formula, symmetry, functional, remark, directional harmonic mean hole mass ⟨1/mh*⟩⁻¹ [m0]
Ge1 Mg2 O6 W1, #146, DFT-PBE, doubtful, 1.584